{"formula": "tetragonal Sn3Au4CaBa2", "sg": "No. 115", "xc": "r²SCAN", "mean Ba Bader volume [Å3]": 28.0, "mean Ca Bader volume [Å3]": 14.7, "mean Au Bader volume [Å3]": 30.3, "mean Sn Bader volume [Å3]": 26.4}
{"formula": "Ru2Rh", "sg": "C2/m", "xc": "r²SCAN", "mean Ru Bader volume [Å3]": 13.4, "mean Rh Bader volume [Å3]": 13.8}
{"formula": "RhSbAs", "sg": "P21/c", "xc": "r²SCAN", "mean Rh Bader volume [Å3]": 17.4, "mean Sb Bader volume [Å3]": 22.4, "mean As Bader volume [Å3]": 19.4}
{"formula": "tetragonal Zr2Sb", "sg": "No. 139", "xc": "r²SCAN", "mean Zr Bader volume [Å3]": 18.2, "mean Sb Bader volume [Å3]": 31.7}
{"formula": "triclinic C10H18N4O4S3", "sg": "No. 2", "xc": "r2SCAN+rVV10", "mean C Bader volume [Å3]": 8.4, "mean H Bader volume [Å3]": 6.2, "mean O Bader volume [Å3]": 14.7, "mean N Bader volume [Å3]": 12.8, "mean S Bader volume [Å3]": 23.9}
{"formula": "rhombohedral AlSr", "sg": "No. 166", "xc": "r2SCAN+rVV10", "mean Sr Bader volume [Å3]": 39.1, "mean Al Bader volume [Å3]": 34.4}
{"formula": "rhombohedral In3Rh2Ti2", "sg": "No. 166", "xc": "r²SCAN", "mean Ti Bader volume [Å3]": 10.9, "mean Rh Bader volume [Å3]": 22.6, "mean In Bader volume [Å3]": 20.2}
{"formula": "CaScIn2", "sg": "Fm-3m", "xc": "r²SCAN", "mean Ca Bader volume [Å3]": 14.2, "mean Sc Bader volume [Å3]": 14.8, "mean In Bader volume [Å3]": 35.5}
{"formula": "CuPO4", "sg": "C2/c", "xc": "r²SCAN", "mean Cu Bader volume [Å3]": 10.6, "mean P Bader volume [Å3]": 2.8, "mean O Bader volume [Å3]": 15.1}
{"formula": "orthorhombic UNa2Se4", "sg": "No. 65", "xc": "r2SCAN+rVV10", "mean Na Bader volume [Å3]": 9.4, "mean U Bader volume [Å3]": 19.1, "mean Se Bader volume [Å3]": 40.0}
{"formula": "rhombohedral ZnMg4Ca2", "sg": "No. 166", "xc": "r²SCAN", "mean Ca Bader volume [Å3]": 16.5, "mean Mg Bader volume [Å3]": 26.3, "mean Zn Bader volume [Å3]": 39.2}
{"formula": "BaSr2TiO5", "sg": "Immm", "xc": "r²SCAN", "mean Ba Bader volume [Å3]": 24.0, "mean Sr Bader volume [Å3]": 16.7, "mean Ti Bader volume [Å3]": 6.8, "mean O Bader volume [Å3]": 14.4}
{"formula": "orthorhombic Al4NiCoSc2", "sg": "No. 38", "xc": "r²SCAN", "mean Sc Bader volume [Å3]": 11.5, "mean Co Bader volume [Å3]": 27.8, "mean Ni Bader volume [Å3]": 26.6, "mean Al Bader volume [Å3]": 12.2}
{"formula": "monoclinic Cu4Co2La3", "sg": "No. 12", "xc": "r²SCAN", "mean La Bader volume [Å3]": 22.8, "mean Co Bader volume [Å3]": 19.6, "mean Cu Bader volume [Å3]": 19.2}
{"formula": "trigonal Sn2Ti3HfC2", "sg": "No. 156", "xc": "r²SCAN", "mean Hf Bader volume [Å3]": 13.6, "mean Ti Bader volume [Å3]": 10.0, "mean Sn Bader volume [Å3]": 26.4, "mean C Bader volume [Å3]": 14.0}
{"formula": "Ba2ScV3O11", "sg": "P21/c", "xc": "r²SCAN", "mean Ba Bader volume [Å3]": 23.7, "mean Sc Bader volume [Å3]": 9.6, "mean V Bader volume [Å3]": 7.5, "mean O Bader volume [Å3]": 15.9}
{"formula": "rhombohedral Ni2FeTi3P6O24", "sg": "No. 146", "xc": "r2SCAN+U", "mean Ni Bader volume [Å3]": 10.3, "mean Fe Bader volume [Å3]": 9.1, "mean Ti Bader volume [Å3]": 6.8, "mean P Bader volume [Å3]": 2.8, "mean O Bader volume [Å3]": 15.0}
{"formula": "orthorhombic FeLa2C2", "sg": "No. 62", "xc": "r²SCAN", "mean La Bader volume [Å3]": 22.3, "mean Fe Bader volume [Å3]": 13.5, "mean C Bader volume [Å3]": 15.7}
{"formula": "monoclinic Ni3Co2Ti4", "sg": "No. 12", "xc": "r²SCAN", "mean Ti Bader volume [Å3]": 10.0, "mean Co Bader volume [Å3]": 15.7, "mean Ni Bader volume [Å3]": 15.1}
{"formula": "CdPdF6", "sg": "R-3", "xc": "r²SCAN", "mean Cd Bader volume [Å3]": 14.2, "mean Pd Bader volume [Å3]": 10.3, "mean F Bader volume [Å3]": 13.9}
{"formula": "tetragonal Al2Ni9Nb", "sg": "No. 123", "xc": "r²SCAN", "mean Nb Bader volume [Å3]": 11.9, "mean Ni Bader volume [Å3]": 12.6, "mean Al Bader volume [Å3]": 5.2}
{"formula": "tetragonal CaSiP2", "sg": "No. 122", "xc": "r²SCAN", "mean Ca Bader volume [Å3]": 14.7, "mean Si Bader volume [Å3]": 8.5, "mean P Bader volume [Å3]": 31.7}
{"formula": "tetragonal NiAgK2Br6", "sg": "No. 87", "xc": "r2SCAN+U+rVV10", "mean K Bader volume [Å3]": 22.2, "mean Ag Bader volume [Å3]": 17.8, "mean Ni Bader volume [Å3]": 11.1, "mean Br Bader volume [Å3]": 34.1}
{"formula": "triclinic Hg2BiRbBr8", "sg": "No. 2", "xc": "r2SCAN+rVV10", "mean Rb Bader volume [Å3]": 30.4, "mean Bi Bader volume [Å3]": 21.8, "mean Hg Bader volume [Å3]": 23.8, "mean Br Bader volume [Å3]": 38.0}